Calculated properties

With optB86b-vdW, we obtain for Sn<sub>2</sub>HgBi<sub>2</sub> in P-1 a N(E) within ~0.2 eV of E<sub>F</sub> of 0.479 states/eV per atom.